Computed values

Crystal & Theory & Remark & Intrinsic activation energy of the surface step, from the adsorbed reactant [eV] \\
\hline
the reaction Mo(PF2)2(PF3)* → Mo(PF2)(PF3)* + PF2* on Mo(110) & optB88-vdW//rev-vdW-DF2 & the same calculation in rev-vdW-DF2 missed its lab check; a ligand is bound by another atom than usual; further bonds break past the saddle & 0.62 \\